First-principles data

According to SevenNet-0 (machine-learned potential), the Si$_{Al}$ defect in TiAl (P$\bar{6}$m2) (1 of 18 replaced) has a substitution energy of -0.50 eV.

At the r²SCAN level, the S$_{C}$ defect in ScTaC$_2$ (R$\bar{3}$m) (1 of 14 replaced) shows a substitution energy of -1.10 eV.

According to GGA-PBE, the Cu$_{Zn}$ defect in ordered Mg$_{0.5}$Zn$_{0.5}$O (R$\bar{3}$m) (biaxially strained by +1% in the (0001) plane ({111} in cubic notation), substituted fraction 1/7) has a substitution energy of 2.17 eV.

According to r2SCAN+rVV10, the P$_{O}$ defect in rutile GeO$_2$ (P4$_2$/mnm) (1 of 16 replaced) (remark: doubtful: it includes the strain energy of another functional's geometry) has a substitution energy of 7.54 eV.